When the reaction O-H* + AsH3 → O-AsH2* + H2 on dehydrated a-SiO2 (1.4 free OH nm⁻², strained and exposed Si) (1.45 nm² slab cell, gas phase at 10 Pa) is calculated with transition-state theory on optB88-vdW//r2SCAN+rVV10 (remark: r2SCAN+rVV10 missed its lab check on sticking probabilities; one patch of a glass that a learned potential made; the slab has a lower form; with estimated vibrations), the log10 k_fwd (k_fwd in s⁻¹, adsorbed reactant) at 250 °C is -9.0.